Calculated properties

Compound  Space group  Case  Theory  Remark  Result
TbB12  Fm-3m  (001)-oriented surface, 7.4 Å film  PBEsol  -  mean distance to the nearest neighbour 1.743 Å; distance between the film's outermost nuclei 5.967 Å; shortest distance between two atoms 1.637 Å
Fe13Ga3  Amm2  -  r²SCAN  -  lattice constant a 8.190 Å; lattice constant b 5.689 Å; lattice constant c 8.298 Å; density 8.032 g/cm³; mean distance to the nearest neighbour 2.472 Å; mean distance from Ga to its 14 nearest neighbours 2.685 Å
Nb2Si  I4/mcm  (100)-oriented surface, 6.1 Å film  r²SCAN  -  mean distance to the nearest neighbour 2.549 Å; distance between the film's outermost nuclei 4.604 Å; shortest distance between two atoms 2.546 Å
La5Y3Sb8  R-3m  Y(La)⁰ defect (site 1 of 3), 32-atom cell  HSE12s  -  computed gap between filled and empty levels 0.000 eV
ZrS3  P21/m  Ga(S) defect (site 2 of 3), 1 in 36  vdW-DF3-opt2  doubtful: it includes the strain energy of another functional's geometry  substitution energy 1.30 eV
Cs2BiF6  P-3m1  (10-10)-oriented surface, 16.8 Å film  LDA  -  work function 5.37 eV
Pt3Pd2  -  (110) film, about 8 Å thick ({100} on the underlying cubic axes), with Cu for the outermost Pd  HISS  -  computed band gap 0.00 eV
Fe10CoPd  C2/m  -  MACE-MPA-0 (machine-learned potential)  -  formation energy 0.02 eV/atom
CeMnSi  P4/nmm  -  r²SCAN  -  density of states within about 0.4 eV of the Fermi level 1.590 states/eV per atom
Hf3VS2Se6  Cm  sheet, 2 layers  r²SCAN+D3(BJ)  -  density of states within about 0.2 eV of the Fermi level 0.201 states/eV per atom; spin polarisation near the Fermi level 70.89 %; largest spin moment on one atom 1.292 μB
InSnO3  P-31m  -  r²SCAN  -  onset of strong absorption (10 per μm) 3.080 eV; reflectance at 589 nm 14.53 %; refractive index at 589 nm 2.214; extinction coefficient at 589 nm 0.174; refractive index at 193 nm 1.606; extinction coefficient at 193 nm 0.729
PbBi2S4  R-3m  sheet, 1 layer  BEEF-vdW  -  ionization energy 6.77 eV
BaBi2Al2O7  R32  Ge(Bi) defect, 1 in 8  PBEsol  -  substitution energy -0.18 eV
Nb3MoAl4  I4mm  -  HSE06  -  bulk modulus 148 GPa
SrZnBiF  P4/nmm  Sn substituting for Bi, 1 in 8  SG4  -  substitution energy -0.07 eV
CaYRh4Ge4  Cmmm  -  PBEsol  -  density of states within about 0.4 eV of the Fermi level 0.433 states/eV per atom